{"compound": "BaPbCu4O4", "space_group": "I-4m2", "method": "GGA-PBEsol", "remark": "doubtful: the cell and its end members may not have kept one structure", "energy of mixing from BaCu2O2 and PbCu2O2 in the I41/amd structure [meV/atom]": -7.643}